compound  system  method  remark  lowest temperature of the ALD window (scanned from 50 to 400 °C) [°C]  highest temperature of the ALD window (scanned from 50 to 400 °C) [°C]
Ir thermal ALD on Ir(100) with IrF6 as the precursor and SiH4 as the co-reactant  doses: 10 Pa for 2 s then 100 Pa for 10 s, with 5 s purges  a mean-field microkinetic model on r2SCAN+rVV10//rev-vdW-DF2 (worse than guessing on published processes)  this model missed its lab check; some by-products' volatility is assumed  325  400